Calculated properties

vdW-DF-C09 predicts that MnW₃ [R-3m] has a theoretical energy band gap of 0.00 eV.
DFT-r2SCAN predicts that O₆ScSr₂Ta [R-3] (remark: doubtful: it includes the strain energy of another functional's geometry) has a formation energy per atom of -3.50 eV/atom.